| compound | symmetry | system | method | surface energy [J/m2] |
|---|---|---|---|---|
| orthorhombic InGaAsSb | Pmm2 | (100) slab, 19.7 Å film | GGA-PBE | 0.4 |